First-principles data

r²SCAN predicts that Ti2Be17 (R-3m) has a shear modulus G of 157 GPa and a tensile modulus of 337 GPa.
HSE06, with r²SCAN's spin-orbit correction predicts that Ca2ScIn2GaO8 (P2_1/m) (wavelength: 193, thickness: 2000, diameter: 80, bias: 5, gap: HSE06, bands: semilocal) has a computed bandgap of the photodiode absorber of 4.36 eV.
r²SCAN gives Li2Hf3N4 (R-3m) an enthalpy of formation of -1.58 eV/atom.
r²SCAN+rVV10 with independent particles and HSE06's gap gives Zn2SnSeSCl4 (Pcca) a difference in optical absorption threshold between polarizations of 1.25 eV, a high-frequency dielectric constant ε∞ in the independent-particle approximation of 4.17, a maximum theoretical power conversion efficiency (PCE) of a solar absorber layer 500 nm thick of 8.3 % and an α at λ = 589 nm of 0.00 per μm.
SCAN predicts that NaLaSn2(P2S6)2 (P1) has a mean atomic volume of 23.2 A^3/atom.
r²SCAN+rVV10 predicts that Zr5SnTe2 (I4/mcm) has a mean atomic volume of 22.0 A^3/atom.
r²SCAN predicts that NaLiBrCl (R3m) has a shear modulus G of 15 GPa and a tensile modulus of 38 GPa.
r²SCAN gives Pt2Ga2O7 (C2/m) a mean atomic volume of 13.3 A^3/atom.
r²SCAN gives dichromium pentoxide (C2/c) a mean atomic volume of 9.5 A^3/atom.
Experimentally, Ti2O3 (R-3c) has a shear modulus of 94.5 GPa. r²SCAN+U gives Ti2O3 (Immm) a shear modulus G of 81 GPa and a tensile modulus of 213 GPa.
HSE gives GeSiS4 (I-4) a lattice thermal conductivity κa at 300 K (Boltzmann transport, HSE06 hybrid functional) of 9.14 W/m-K, a BTE-calculated LTC along the b axis at 300 K using HSE06 of 9.14 W/m-K, a κL along c at 300 K (HSE06, phonon BTE) of 11.55 W/m-K, a Λ at κ_cum/κL = 0.5 (HSE06 phonon BTE, 300 K) of 54.6 nm, a mean phonon thermal conductivity κph at 300 K for isotopically pure material (Boltzmann transport, HSE06) of 10.16 W/m-K and a four-phonon scattering fraction for heat-carrying phonons at 300 K (BTE, HSE06) of 13.0 %.
r²SCAN+rVV10 predicts that YTh2As2Se (Immm) has an enthalpy of formation of -1.74 eV/atom.
HSE gives Ag5Mn4Ga5CrTe15 (Cm) a magnetic moment per atom of 0.13 μB per atom.
Experiment gives Cu2HgSiTe4 (I-42m) a density of 6.5416 g/cm³ (tetragonal, calculated from X-ray cell). HSE predicts that stannite-type Cu2HgSiTe4 has a computed direct band gap of 0.88 eV, a calculated density of 6.38 g/cm^3 and an energy above the lowest-energy combination of other phases of -19 meV/atom.
r²SCAN gives SrCaN (R3m) a magnetic moment per atom of 0.00 μB per atom.
r²SCAN+rVV10 gives the (021) surface plane of BONH2 (P-1) a surface energy σ of 0.16 J/m^2.
HSEsol gives lanthanum metaborate (R3) an enthalpy of formation of -2.97 eV/atom.
Meep, on r²SCAN+rVV10 with the gap of HSE06 gives CsRbZn2MnTe4 (Ima2) a wire-grid extinction ratio (ER) at λ = 248 nm of 49.9 dB and a transmittance of the wire-grid polariser at a wavelength of 248 nm of 41 %.
TASK gives BaZnSnS4 (Ama2) a computed TASK band gap indirectness (E_dir − Eg) of 0.19 eV.
r²SCAN predicts that CaLu3AlSiO9 (P21/c) has an enthalpy of formation of -3.57 eV/atom.
r²SCAN predicts that LiThSb2 (I4/mmm) has an rms electron velocity at the Fermi level of 5.48 10⁵ m/s, an ωp (E ∥ a) of 3.93 eV, an ωp,b of 3.93 eV, a plasma frequency ωp along c of 1.17 eV and an ωp,max/ωp,mid (r2SCAN) of 1.0.
r²SCAN+rVV10 predicts that K2PdV2O7 (C2/c) has an enthalpy of formation of -2.22 eV/atom.
r²SCAN predicts that the (113) surface of Co2NiPt (P42/mmc) has a workfunction of 4.82 eV.
r²SCAN+rVV10 gives the (110) surface plane of MgZn7Te8 (F-43m) a surface energy σ of 0.44 J/m^2.